rhombohedral Cu2Sn3 (R-3c) | DFT (r2SCAN) | copper 3d density of states at the Fermi energy per eV per copper atom 0.093 | tin 5s density of states at the Fermi energy per eV per tin atom 0.078 | tin 5p density of states at the Fermi energy per eV per tin atom 0.45